r²SCAN+rVV10 run on clean TiN(100), (ethylcyclopentadienyl)(pyrrolyl)ruthenium adsorbed on a full inhibitor layer of acetic acid (bound by AcOH → C2H3O2* + ½ H2; 5.6 per nm²), in-plane cell area 1.78 nm² (remark: its electronic state is in doubt) finished: shortest distance from the molecule's Ru to an inhibitor's H = 2.96 Å, height of the precursor's Ru above the undisturbed layer's top heavy atom = 2.7 Å, net Bader charge of the adsorbed molecule = 0.02 e
r²SCAN+rVV10 run on clean (111) facet of Cu, RuO4 adsorbed on a full inhibitor layer of butyltrihydroxysilane (bound by Si(nBu)(OH)3 → SiC4H11O3* + ½ H2; 5.4 per nm²), less one molecule per cell,, in-plane cell area 1.48 nm² (remark: it binds more strongly between the inhibitors; the reference layer relaxed to a lower form) finished: shortest distance from the molecule's Ru to an inhibitor's H = 3.10 Å, height of the precursor's Ru above the undisturbed layer's top heavy atom = 0.5 Å, net Bader charge of the adsorbed molecule = -0.40 e
r²SCAN+rVV10 run on clean (0001) facet of Ru, bis(ethylcyclopentadienyl)ruthenium adsorbed on a full inhibitor layer of 1-hexene (bound by BuCHCH2 → C6H11* + ½ H2; 4.4 per nm²), in-plane cell area 1.57 nm² finished: shortest distance from the molecule's Ru to an inhibitor's H = 3.05 Å, height of the precursor's Ru above the undisturbed layer's top heavy atom = 0.6 Å, net Bader charge of the adsorbed molecule = 0.03 e
r²SCAN+rVV10 run on W(110), with half a layer of O in threefold hollows (2×1), bis(ethylcyclopentadienyl)ruthenium adsorbed on a full inhibitor layer of butanethiol (bound by BuSH → C4H9S* + ½ H2; 5.3 per nm²), less one molecule per cell,, 1.70 nm² cell (remark: the reference layer relaxed to a lower form) finished: shortest distance from the molecule's Ru to an inhibitor's H = 3.05 Å, height of the precursor's Ru above the undisturbed layer's top heavy atom = 1.4 Å, net Bader charge of the adsorbed molecule = 0.02 e